Computed values

Task: estimate the r²SCAN+D3(BJ)-ATM result for trigonal SnPt3SSe7 (No. 156).
Answer: N(E) within ~0.4 eV of EF 0.164 states/eV per atom